CH$_2$C(O)CHC(CH$_2$)O on N-precovered Rh(111) (4.0 N/nm²), surface cell area 1.01 nm² by rev-vdW-DF2 (remark: this method missed its lab check on clean surfaces) => formation energy (gas-phase references: CH$_4$, H$_2$O, H$_2$) 4.75 eV, adsorption energy relative to that on the clean surface (positive = destabilized) 0.28 eV
hydroxylated m-ZrO$_2$(-111) with 4.5 bridging OH/nm², dicarbonyl(cyclopentadienyl)(ethyl)ruthenium adsorbed, 1.33 nm² supercell by transition-state theory on optB88-vdW//r²SCAN+rVV10 (remark: not checked against measurements) => k$_B$ T² d ln k$_{des}$/dT for molecular desorption at 250 °C 0.83 eV, log10[k$_{des}$,mol (s⁻¹)] at 150 °C 8.8, log10[k$_{des}$,mol (s⁻¹)] at 250 °C 10.7, log10[k$_{des}$,mol (s⁻¹)] at 350 °C 11.9, log10[k$_{des}$,mol (s⁻¹)] at 450 °C 12.8
orthorhombic disilicon dinitride oxide (Si$_2$N$_2$O) in Cmc2$_1$, vacancy–H complex (V$_{\mathrm{Si}}$–H$_{\mathrm{i}}$), charge -3, C1 symmetry, local vibrational mode: the only one, mainly a stretch of O-H by PBEsol at r²SCAN's lattice (remark: rough, as the stretch pulls hard on its neighbours) => vibrational frequency in the harmonic approximation 2465 cm-1
SiH$_2$(OH)⁻ + OH channel of dissociative attachment to SiH$_2$(OH)$_2$ in the gas phase by r²SCAN-D4//ωB97X-D3(BJ) (remark: not checked against measurements) => thermodynamic threshold (T = 0 K) 4.35 eV
a 4-atom W cluster on α-cristobalite SiO2(101) with 4.9 Si-CH3 per nm², lowest form found, unreacted with the surface by r²SCAN+rVV10 (remark: this method missed its lab check; rests on an intact structure that is metastable against reacting with the surface) => −E$_{form}$ per atom of the adsorbed cluster, relative to isolated adatoms (positive = stable) 3.33 eV, detachment energy of one atom to an isolated adatom 5.14 eV
gas-phase ion-pair formation e⁻ + PGMEA → CH3OCH2CH(CH3)OCO⁺ (as loosely held pieces) + CH3⁻ + e⁻, parent molecule: 1-methoxy-2-propyl acetate by B2GP-PLYP-D3(BJ)//ωB97X-D3(BJ) (remark: not checked against measurements) => thermodynamic threshold (T = 0 K) 9.75 eV
tetragonal SnNi$_2$Zr$_2$ in P4/mbm, at the r2SCAN equilibrium geometry by DFT (PBEsol) => average Fermi velocity 4.18 ×10⁵ m/s
Si–N bond cleavage in Si(OH)$_3$-NHCH$_3$ (a cluster model of SiCN) by F⁻ in aqueous solution, explicit solvation by 3 further H2O, 1 mol dm⁻³ etchant, associative mechanism as an alternative to the lowest route found by ωB97M-V/C-PCM//B3LYP-D4 (remark: this method missed its lab check; ωB97M-V's Si-N barriers are far below those from measured etch rates) => effective activation Gibbs energy at 25 °C (maximum rise above the lowest preceding minimum, reactants included) 57.4 kJ mol⁻¹
amorphous indium gallium zinc oxide with an atomic ratio of In:Ga:Zn = 1:3:6, Zn atom (bonded to 3 O; to 4 O without the defect; 2.36 Å from the defect) at interstitial H (charge -1; as a hydroxyl; nearest metals Ga at 2.3 Å, Zn at 2.4 Å, Zn at 2.5 Å, Zn at 2.6 Å and Zn at 2.6 Å) by DFT (r2SCAN) (remark: such values missed their lab check; a learned potential made the glass; metals trap two of the electrons, and in HSE06 such forms are almost never as stable as charge +1; includes a lasting rearrangement of the glass) => ⁶⁷Zn quadrupole coupling constant (C_Q) 10.1 MHz, quadrupolar asymmetry 0.30
O$_2$ as a molecular interstitial in an amorphous In$_2$O$_3$ matrix, adjacent to a void, where the charge 0 state is a triplet O$_2$ molecule with no metal bound to either O by hybrid DFT (HSE06) (remark: a learned potential made the glass; not checked against measurements, and a related check on crystals missed; one site in one model) => effective electron correlation energy (U) 0.44 eV
La-doped antipolar orthorhombic Pbca Hf$_{0.5}$Zr$_{0.5}$O$_2$ with 6.25% La on the cation sites and 1.56% charge-compensating O vacancies on the O sites, polar-phase (001) in-plane lattice, ε$_∥$ = 0%, this phase in its lowest-energy epitaxial orientation, single quasirandom Hf$_{15}$Zr$_{15}$La$_2$O$_{63}$ supercell by DFT (r2SCAN) (remark: not checked against measurements) => energy difference from the polar Pca2_1 film, E − E$_{film}$(Pca2_1) -4.7 meV per formula unit
wurtzite-type GaN with beryllium substituted on 8.33% and silicon on 8.33% of the cation sites, zero stress, one Ga$_{40}$Be$_4$Si$_4$N$_{48}$ special quasirandom structure (SQS) by r²SCAN+rVV10 (remark: not checked against measurements) => longitudinal acoustic velocity along c (open circuit) 8.40 km s⁻¹
Ti2Ni-type CoHf$_2$, at the r2SCAN equilibrium geometry by DFT (r2SCAN) => ρ₀λ figure of merit in the constant-mean-free-path approximation 25.6 ×10⁻¹⁶ Ω m²
O-site F dopant in amorphous InGaZnO (In/Ga/Zn = 1/2/1), relative to half a molecule each of F$_2$ and O$_2$, electron chemical potential at the CBM, O site with original nearest neighbours Ga at 1.84, 1.87 Å and Zn at 2.33 Å by DFT (r2SCAN) (remark: a learned potential made the glass; not checked against measurements; one site in one model) => formation energy in charge state +1 -1.33 eV
reaction HMe-amd* → Me-amd* + H* on Si-terminated NiSi2(111), HMe-amd: N,N'-dimethylacetamidine, Me-amd: N,N'-dimethylacetamidinate by rev-vdW-DF2 (remark: not checked against measurements) => reaction energy relative to isolated adsorbed species, without coadsorbate interactions -0.34 eV
surface reaction Ti(CH$_3$C(CH$_2$)CH$_3$)F$_3$(ads) → TiF$_3$(ads) + CH$_3$C(CH$_2$)CH$_3$(ads) on Al-terminated Al$_3$Ti(110) by harmonic transition-state theory on r²SCAN+rVV10//rev-vdW-DF2 (remark: the same calculation in rev-vdW-DF2 missed its lab check on barriers; may include the slab's own magnetism; no saddle was found on the path) => log10 of the forward rate coefficient in s⁻¹ at 200 °C 9.0, log10 of the forward rate coefficient in s⁻¹ at 300 °C 10.3, log10 of the forward rate coefficient in s⁻¹ at 400 °C 11.3, 300 °C reverse rate constant per site at unit coverages, log10(k/s⁻¹) 11.6
bare Ru(0001) surface, reaction Hf(NMe2)4 → Hf(NMe2)3* + NMe2* (Hf(NMe2)4 = tetrakis(dimethylamido)hafnium) at a full inhibitor layer of 1,2,4-triazole (bound by triazole → C2H3N3*; 3.8 per nm²), 1.57 nm² supercell by optB88-vdW//r²SCAN+rVV10 (remark: not checked against measurements; the inhibitors move aside, over an unknown barrier) => reaction energy from the separated reactants to the adsorbed products 0.18 eV
surface-hydroxylated alpha-Al$_2$O$_3$(0001) with bridged OH groups at an areal density of 15.3 nm⁻², ordered monolayer of the silanetriol C11H26O4Si (O-H* + R-Si(OH)3 → O-Si(OH)2R* + H2O, R = 11-hydroxyundecyl), coverage 5.11 molecules nm⁻², 1 per surface cell by rev-vdW-DF2 (remark: this kind of calculation missed its lab check; the silanes aren't cross-linked) => ML thickness (top atom of uncoated substrate to top atom of film, leaving out H) 16.8 Å
Bi-doped SiGe (F-43m, 7.3×10²⁰ cm⁻³, 3.12% of Ge sites substituted), ordered alloy phase, periodic dopants in the neutral charge state, undoped r2SCAN lattice vectors, spin-orbit effects omitted by HSE06 on r²SCAN geometries (remark: not checked against measurements) => number of free electrons per dopant atom 1, theoretical energy gap of the pure host crystal 1.091 eV
a free-standing (001) film of 2 cation layers cut from polar orthorhombic (Pca21) HfO2, polar axis c, with 1 × (OH⁻ added on the positive face and H⁺ added on the negative face) per 26 Å² cell by LDA on r²SCAN+rVV10 geometries (remark: not checked against measurements; sensitive to the arrangement of H) => vacuum-level shift on going from the negatively to the positively polarised face 0.36 eV
amorphous indium gallium zinc oxide with an atomic ratio of In:Ga:Zn = 3:1:1, Zn atom (bonded to 4 O at 2.00 to 2.03 Å), melt-quench model no. 2, without defects by DFT (r2SCAN) (remark: such values missed their lab check; a learned potential made the glass; the sign means little, as η is near 1) => ⁶⁷Zn quadrupole coupling constant (C_Q) 12.2 MHz, quadrupolar asymmetry 0.98
bare Mo(110) surface, reaction Mo(NMe2)4 → Mo(NMe2)3* + NMe2* (Mo(NMe2)4 = tetrakis(dimethylamido)molybdenum) at a full inhibitor layer of (dimethylamino)trimethylsilane (bound by SiMe3(NMe2) → SiC5H14N* + ½ H2; 2.0 per nm²), less one molecule per cell,, supercell area 1.54 nm², p$_{gas}$ = 10 Pa by transition-state theory on rev-vdW-DF2//r²SCAN+rVV10 (remark: not checked against measurements; with estimated vibrations) => Arrhenius activation energy referenced to the adsorbed state at 250 °C 0.15 eV, log10 of the surface reaction rate constant relative to the adsorbed state, k in s⁻¹, T = 250 °C 11.6, base-10 logarithm of the reverse rate coefficient in s⁻¹ at 250 °C 6.7, log10 of the reaction probability at 250 °C 0.0
gas-phase elimination of an atomic chlorine anion from AuCl(PH$_3$)⁻ to leave Au(PH$_3$) by ωB97M-V//ωB97X-D3(BJ) (remark: not checked against measurements; the ion may have a lower form) => dissociation energy at 0 K 1.14 eV
α-molybdenum(IV) telluride, Zr substituting for Mo (Zr$_{\mathrm{Mo}}$) by r²SCAN+rVV10 => zirconium Bader net charge at a total defect charge of 0 1.58 e, zirconium Bader net charge at a total defect charge of -1 1.56 e, zirconium Bader net charge at a total defect charge of -2 1.53 e